Calculated properties

formula; symmetry; system; functional; remark; result
AgHfSc(001); #62; 6.0 Å slab; HSE03; -; work function 3.6 eV
Al2Zn2Ca; #139; neutral Ca monovacancy, 25-atom cell, chemical potentials of the pure elements; optB88-vdW; doubtful: it includes the strain energy of another functional's geometry; formation energy 3.5 eV
SnAg3(100); #44; 6.3 Å slab; PBEsol; -; density of states within about 0.2 eV of the Fermi level 0.313 states/eV per atom
PtNiAl3; P3m1; -; PBEsol; -; density of states within about 0.4 eV of the Fermi level 0.231 states/eV per atom
RhMg2Sr; #63; substitutional In impurity at the Mg site, on 1 of 16 sublattice sites; PBEsol; -; density of states within about 0.4 eV of the Fermi level 0.523 states/eV per atom
In5YLa4(110); #123; 8.1 Å slab; r2SCAN; doubtful: the cell's symmetry or starting geometry may have kept it from a lower structure; surface energy 0.9 J/m²
SnFe3(111); #221; 6.5 Å slab; LDA; -; "density of states within about 0.2 eV of the Fermi level 0.740 states/eV per atom; spin polarisation near the Fermi level -47.02 %; largest spin moment on one atom 2.284 μB"
In4IrLa; #51; -; PET-OMAD-S (machine-learned potential); without LO-TO splitting; highest zone-center phonon frequency 226 cm⁻¹
Hf2CN; Pmm2; -; LDA; -; density of states within about 0.4 eV of the Fermi level 0.206 states/eV per atom
ordered InTe0.5Se0.5; #8; 2D sheet, 1L; HSE06+D3; doubtful; electron affinity 3.6 eV
Zn4Mg4TeSe7; #6; -; PET-OMat-S+D3(BJ) (machine-learned potential); -; bulk modulus 53 GPa
HfTi3Pd2; P4mm; (110) surface, 6.6 Å film; PBEsol; -; surface energy 2.2 J/m²
rhombohedral aluminum carbide; -; substitutional Br impurity at the C site (5-fold site), on 1 of 27 sublattice sites; LDA; doubtful: it includes the strain energy of another functional's geometry; substitution energy 4.8 eV
orthorhombic calcium zirconate; -; substitutional Hf impurity at the Ca site, on 1 of 8 sublattice sites; AM05; doubtful: it includes the strain energy of another functional's geometry; substitution energy 3.1 eV
Mo4W3Nb4(110); #12; 13.3 Å slab; PET-OMAD-S (machine-learned potential); -; surface energy 3.0 J/m²
SrPdGa2; R-3m; (11-20) surface, 10.8 Å film; PBEsol; -; density of states within about 0.2 eV of the Fermi level 0.741 states/eV per atom